Calculated properties

1. FePt2Hg intermetallic [No. 123], (1 1 0)-oriented surface, 4.1 Å slab: r2SCAN meta-GGA work function 4.89 eV